DFT results

RPBE-D3//r2SCAN+rVV10 gives CCl<sub>4</sub> on hydroxylated α-Al<sub>2</sub>O<sub>3</sub>(0001) with 15.3 bridging OH per nm² (molecular adsorbate, areal density 0.73 nm⁻²) (remark: not checked against measurements) an adsorption energy (negative if bound) of -0.42 eV. optB88-vdW//rev-vdW-DF2 gives RuH(PF<sub>3</sub>)<sub>2</sub>(a) → Ru(PF<sub>3</sub>)<sub>2</sub>(a) + H(a) on the (110) face of CsCl-prototype RuSi terminated by both Ru and Si (remark: the same calculation in rev-vdW-DF2 missed its lab check) a forward activation barrier from the adsorbed reactant of 0.61 eV. PBEsol on r2SCAN geometries predicts that Ru on Ta's site in Ta2C in P-3m1 (rich limits set by the pure elements or spontaneous vacancies, ignoring other compounds) (remark: not checked against measurements) has a Ru impurity formation energy in the Ta-rich limit, referenced to bulk Ru of 1.59 eV and a Ru impurity formation energy in the C-rich limit, referenced to bulk Ru of 0.59 eV. B3LYP-D4/C-PCM predicts that Si(CH<sub>3</sub>)(OH)<sub>2</sub>–OSiH<sub>3</sub> + NH<sub>2</sub>O⁻(aq) (Si–O cleavage, low-k SiCOH cluster model) (extra explicit waters: 3, etchant: 1 M, mechanism: associative) (remark: this method missed its lab check) has a Gibbs free energy increase at 25 °C between the two points that define the ωB97M-V barrier of 75.6 kJ mol⁻¹. RPBE-D3//r2SCAN+rVV10 gives AlMe3 adsorbed on GaN(10-10), with one NH2 on each top Ga and one H on each top N (molecular adsorbate, areal density 1.01 nm⁻²) (remark: not checked against measurements; counts from the monomer, though the vapour can be largely dimers) an adsorption energy (negative if bound) of -1.39 eV. HSE06-D3(BJ)//r2SCAN+rVV10 with a CCSD(T) cluster correction predicts that the etch step (*O)2(*SiH)SiF + HF(g) + H2O(g) → (*O)(*SiH)SiF2 + *OH + H2O(g) (HF breaking the Si-O back bond, with H2O as the proton's relay; O inserted in two of its back bonds) on Si(100)-(2×1):H with one H per dimer atom (in-plane cell area of 1.18 nm²) (remark: r2SCAN+rVV10 missed its lab check on barriers) has an E<sub>act</sub> (adsorbed reactants → TS) of 0.90 eV, a transition-state energy relative to the separated reactants of 0.18 eV and an E(TS) − E(adsorbed products) of 0.87 eV. rev-vdW-DF2 predicts that the surface reaction Co(CH<sub>3</sub>N(CH<sub>3</sub>)CH<sub>2</sub>CHN(CH<sub>3</sub>)CH<sub>3</sub>)_ads → Co_ads + CH<sub>3</sub>N(CH<sub>3</sub>)CH<sub>2</sub>CHN(CH<sub>3</sub>)CH<sub>3</sub>_ads on Co(0001) (remark: this method puts whole depositions too far uphill) has a reaction energy with each species adsorbed separately of 0.16 eV. CCSD(T)//ωB97X-D3(BJ) gives gas-phase negative ion formation via e⁻ + RhCl2(NH2) → RhCl(NH2)⁻ + Cl (remark: not checked against measurements; some of this molecule's thresholds have a large triples correction; a ground state's spin is unsure) a thermochemical threshold at 0 K of 0.50 eV. r2SCAN+rVV10 gives one HCl molecule in amorphous SiO<sub>2</sub> (densified) (at the TS, bottleneck of one cell, ring = 8 Si + 8 O, d(bottleneck center–nearest atom) = 1.77 Å in the unperturbed host, guest–host d<sub>min</sub> = 1.71 Å for H···O) (remark: the glass is a bond-switching model; for the intact gas, which may also react with the glass) a largest harmonic wavenumber of the guest species with the host immobilized of 2500 cm-1, an ω<sub>harm</sub> of the guest (2nd highest mode, fixed host) of 800 cm-1, a 3rd highest harmonic normal-mode frequency of the gas species with the glass network fixed of 460 cm-1, a harmonic vibrational frequency of the guest's 4th highest mode with the glass atoms frozen of 310 cm-1 and a harmonic vibrational frequency of the guest's 5th highest mode with the glass atoms frozen of 230 cm-1. DFT-LDA gives (Mg, Ti)-codoped w-GaN with Mg on 12.5% and Ti on 12.5% of cation sites (no applied stress, one quasirandom Ga<sub>36</sub>Mg<sub>6</sub>Ti<sub>6</sub>N<sub>48</sub> supercell, single-domain homogeneous reversal by way of the h-BN-type structure) (remark: not checked against measurements) a ferroelectric switching barrier of 279.7 meV per formula unit, an energy of the polarization-reversed state with respect to the starting state, for a fixed dopant arrangement of -0.8 meV per formula unit and a spontaneous polarization P<sub>s</sub> (half the switched charge along c) of 131.2 μC/cm2. ωB97M-V/SMD//B3LYP-D4 gives the second transition state in the aqueous cleavage of the Si-O bond of Si(OSiH3)2(CH3)-OSiH3 (a cluster model of a low-k organosilicate) by H2F3⁻ (3 further explicit waters, etchant at 1 mol/L, associative path; at this point: Si-O breaks and 2 H transfers) a Si–O(leaving group) Wiberg bond index of 0.39, an IAO-derived charge of the silicon center of 1.80 e and an intrinsic atomic orbital (IAO) charge of the departing oxygen of -0.93 e. r²SCAN predicts that B<sub>i</sub> migration in Ir (path: the lowest for long-range travel) (remark: the same calculation in PBEsol missed its lab check) has a lowest eigenvalue of the saddle-point elastic dipole tensor relative to the orientation-averaged ground state (positive for lattice expansion) of -6.8 eV, a middle principal value of the elastic dipole difference between the transition state and the orientational average of the ground state, positive for expansion of 14.5 eV and a largest principal value of the saddle-point elastic dipole tensor relative to the orientationally averaged ground-state dipole tensor (positive for lattice expansion) of 14.5 eV.